{"compound": "Al2Se5", "space_group": "C2/m", "method": "M05-2X", "calculated bandgap energy [eV]": 4.20}
{"compound": "Ti3VMo4Pd4", "space_group": "P-1", "method": "HSE12s", "DOS near E_F (about ±0.4 eV) [states/eV per atom]": 0.494}